solid tungsten formation via WCl₅(g) + 5/2 HCHO(g) → W(s) + 5/2 CO(g) + 5 HCl(g) / r²SCAN+rVV10//rev-vdW-DF2 (remark: this method missed its lab check, putting depositions too far uphill) / electronic contribution to the reaction energy: 1.91 eV / free energy of reaction, ΔGr, at 200 °C and a partial pressure of 1 bar for each gas: -1.01 eV / free energy of reaction, ΔGr, at 300 °C and a partial pressure of 1 bar for each gas: -1.53 eV / free energy of reaction, ΔGr, at 400 °C and a partial pressure of 1 bar for each gas: -2.05 eV
reaction TiCpCl3(g) + 7/2 SiH3CH3(g) → TiSi2(s) + 17/6 CH3CCH(g) + 3/2 SiCl2(g) + 22/3 H2(g) / RPBE//rev-vdW-DF2 (remark: this method missed its lab check, putting depositions too far uphill) / electronic contribution to the reaction energy: 9.16 eV / free energy of reaction, ΔGr, at 200 °C and a partial pressure of 1 bar for each gas: 3.98 eV / free energy of reaction, ΔGr, at 300 °C and a partial pressure of 1 bar for each gas: 3.07 eV / free energy of reaction, ΔGr, at 400 °C and a partial pressure of 1 bar for each gas: 2.14 eV
reaction Mo(CO)₆(g) + 8 SiHCl₃(g) → MoSi₂(s) + 6 SiCl₄(g) + 6 CO(g) + 4 H₂(g) / optB88-vdW//rev-vdW-DF2 (remark: this method missed its lab check, putting depositions too far uphill) / electronic contribution to the reaction energy: 4.11 eV / free energy of reaction, ΔGr, at 200 °C and a partial pressure of 1 bar for each gas: -0.17 eV / free energy of reaction, ΔGr, at 300 °C and a partial pressure of 1 bar for each gas: -0.96 eV / free energy of reaction, ΔGr, at 400 °C and a partial pressure of 1 bar for each gas: -1.74 eV
the reaction MoO2(acac)2(g) + H2(g) → Mo(s) + 6 CO(g) + 4 CH4(g), acac: acetylacetonate / RPBE//rev-vdW-DF2 (remark: this method missed its lab check, putting depositions too far uphill) / electronic contribution to the reaction energy: 4.05 eV / free energy of reaction, ΔGr, at 200 °C and a partial pressure of 1 bar for each gas: -2.33 eV / free energy of reaction, ΔGr, at 300 °C and a partial pressure of 1 bar for each gas: -3.55 eV / free energy of reaction, ΔGr, at 400 °C and a partial pressure of 1 bar for each gas: -4.75 eV
reaction 2 Ni(iPr-dad)2(g) + 3 Al(CH3CH(CH2)CH3)3(g) → Ni2Al3(s) + 9 CH3C(CH2)CH3(g) + 8 CH3CCH(g) + 8 HCN(g) + 33/2 H2(g), iPr-dad: 1,4-diisopropyl-1,4-diazabutadiene / rev-vdW-DF2 (remark: this method missed its lab check, putting depositions too far uphill) / electronic contribution to the reaction energy: 35.96 eV / free energy of reaction, ΔGr, at 200 °C and a partial pressure of 1 bar for each gas: 4.09 eV / free energy of reaction, ΔGr, at 300 °C and a partial pressure of 1 bar for each gas: -1.45 eV / free energy of reaction, ΔGr, at 400 °C and a partial pressure of 1 bar for each gas: -7.02 eV
reaction Co(CO)3(NO)(g) + O3(g) → Co(s) + 3 CO2(g) + NO(g) / RPBE//rev-vdW-DF2 (remark: this method missed its lab check, putting depositions too far uphill) / electronic contribution to the reaction energy: -7.14 eV / free energy of reaction, ΔGr, at 200 °C and a partial pressure of 1 bar for each gas: -8.15 eV / free energy of reaction, ΔGr, at 300 °C and a partial pressure of 1 bar for each gas: -8.37 eV / free energy of reaction, ΔGr, at 400 °C and a partial pressure of 1 bar for each gas: -8.58 eV
reaction ZrCp2Cl2(g) + 6 SiH3Cl(g) → ZrSi2(s) + 2 CpH(g) + 4 SiCl2(g) + 8 H2(g) / RPBE//rev-vdW-DF2 (remark: this method missed its lab check, putting depositions too far uphill) / electronic contribution to the reaction energy: 6.59 eV / free energy of reaction, ΔGr, at 200 °C and a partial pressure of 1 bar for each gas: 1.89 eV / free energy of reaction, ΔGr, at 300 °C and a partial pressure of 1 bar for each gas: 1.00 eV / free energy of reaction, ΔGr, at 400 °C and a partial pressure of 1 bar for each gas: 0.11 eV
reaction Ru(tmm)(CO)3(g) + 4 H2O(g) → Ru(s) + 7 CO(g) + 7 H2(g), tmm: trimethylenemethane / RPBE//rev-vdW-DF2 (remark: this method missed its lab check, putting depositions too far uphill) / electronic contribution to the reaction energy: 8.23 eV / free energy of reaction, ΔGr, at 200 °C and a partial pressure of 1 bar for each gas: 0.83 eV / free energy of reaction, ΔGr, at 300 °C and a partial pressure of 1 bar for each gas: -0.37 eV / free energy of reaction, ΔGr, at 400 °C and a partial pressure of 1 bar for each gas: -1.58 eV
reaction Ir(hfac)(CO)2(g) + 1/2 SiH4(g) → Ir(s) + 1/2 SiH3OC(CF3)(CHC(CF3)(O))(g) + 1/2 Hhfac(g) + 2 CO(g), Hhfac: hexafluoroacetylacetone (enol), hfac: hexafluoroacetylacetonate / optB88-vdW//rev-vdW-DF2 (remark: this method missed its lab check, putting depositions too far uphill) / electronic contribution to the reaction energy: 1.04 eV / free energy of reaction, ΔGr, at 200 °C and a partial pressure of 1 bar for each gas: -0.18 eV / free energy of reaction, ΔGr, at 300 °C and a partial pressure of 1 bar for each gas: -0.42 eV / free energy of reaction, ΔGr, at 400 °C and a partial pressure of 1 bar for each gas: -0.66 eV
the reaction Cu(hfac)(cod)(g) + [Al(N(CH3)2)3]2(g) → CuAl(s) + Al(N(CH3)2)2(hfac)(g) + cod(g) + 4 CH3NCH2(g) + 2 H2(g), cod: 1,5-cyclooctadiene, hfac: hexafluoroacetylacetonate / RPBE//rev-vdW-DF2 (remark: this method missed its lab check, putting depositions too far uphill) / electronic contribution to the reaction energy: 3.26 eV / free energy of reaction, ΔGr, at 200 °C and a partial pressure of 1 bar for each gas: -2.12 eV / free energy of reaction, ΔGr, at 300 °C and a partial pressure of 1 bar for each gas: -3.08 eV / free energy of reaction, ΔGr, at 400 °C and a partial pressure of 1 bar for each gas: -4.03 eV
reaction NiCp2(g) + 25 O3(g) → Ni(s) + 10 CO2(g) + 25 O2(g) + 5 H2O(g) / rev-vdW-DF2 (remark: this method missed its lab check, putting depositions too far uphill) / electronic contribution to the reaction energy: -86.53 eV / free energy of reaction, ΔGr, at 200 °C and a partial pressure of 1 bar for each gas: -95.58 eV / free energy of reaction, ΔGr, at 300 °C and a partial pressure of 1 bar for each gas: -97.58 eV / free energy of reaction, ΔGr, at 400 °C and a partial pressure of 1 bar for each gas: -99.52 eV
reaction 5 Ti(N(CH3)2)2Cl2(g) + 13 SiH3CH3(g) → Ti5Si3(s) + 10 CH3NCH2(g) + 10 SiH3Cl(g) + 3 H2(g) + 13 CH4(g) / rev-vdW-DF2 (remark: this method missed its lab check, putting depositions too far uphill) / electronic contribution to the reaction energy: 13.32 eV / free energy of reaction, ΔGr, at 200 °C and a partial pressure of 1 bar for each gas: 1.48 eV / free energy of reaction, ΔGr, at 300 °C and a partial pressure of 1 bar for each gas: -0.73 eV / free energy of reaction, ΔGr, at 400 °C and a partial pressure of 1 bar for each gas: -2.95 eV
reaction Cu(dmap)2(g) + [Al(N(CH3)2)3]2(g) + 3 H2(g) → CuAl2(s) + Hdmap(g) + CH3N(CH3)CH2C(CH3)O(g) + 6 HN(CH3)2(g), Hdmap: 1-dimethylamino-2-propanol, dmap: 1-dimethylamino-2-propoxide / rev-vdW-DF2 (remark: this method missed its lab check, putting depositions too far uphill) / electronic contribution to the reaction energy: 2.20 eV / free energy of reaction, ΔGr, at 200 °C and a partial pressure of 1 bar for each gas: -0.69 eV / free energy of reaction, ΔGr, at 300 °C and a partial pressure of 1 bar for each gas: -1.37 eV / free energy of reaction, ΔGr, at 400 °C and a partial pressure of 1 bar for each gas: -2.03 eV
conversion of 5 gaseous MoO₂Cl₂, 11 gaseous Si₂Cl₆ and 10 gaseous H₂ into solid Mo₅Si₃, 19 gaseous SiCl₄ and 10 gaseous H₂O / optB88-vdW//rev-vdW-DF2 (remark: this method missed its lab check, putting depositions too far uphill) / electronic contribution to the reaction energy: -6.64 eV / free energy of reaction, ΔGr, at 200 °C and a partial pressure of 1 bar for each gas: -6.50 eV / free energy of reaction, ΔGr, at 300 °C and a partial pressure of 1 bar for each gas: -6.76 eV / free energy of reaction, ΔGr, at 400 °C and a partial pressure of 1 bar for each gas: -6.97 eV